Calculated properties

Within PET-MAD-S 1.6 (machine-learned potential), SrLaAu$_2$Sb$_2$ in P-3m1 is found to have an elastic constant C44 of 26.96 GPa, a Poisson's ratio (Hill average) of 0.297, a longitudinal speed of sound in a polycrystal of 3.206 km/s, a transverse speed of sound in a polycrystal of 1.723 km/s and an elastic Debye temperature of 189.5 K. Within MACE-MPA-0+D3(BJ) (machine-learned potential), La$_6$IrO$_{12}$ in R-3 is found to have an elastic constant C44 of 46.80 GPa, a Poisson's ratio (Hill average) of 0.326, a longitudinal speed of sound in a polycrystal of 5.198 km/s, a transverse speed of sound in a polycrystal of 2.640 km/s and an elastic Debye temperature of 350.1 K.